| compound | space group | theory | result |
|---|---|---|---|
| YRh3 | P63/mmc, #194 | r2SCAN | magnetic moment 0.00 μB/atom |
| ThZr2CTe | Cmcm, #63 | r2SCAN | magnetic moment 0.00 μB/atom |
| Ca5Pb2O8 | Immm, #71 | HSE06 | volume 15.3 Å³/atom |
| Na4LiF5 | I4/m, #87 | r2SCAN+rVV10 | shear modulus 39 GPa; Young's modulus 96 GPa |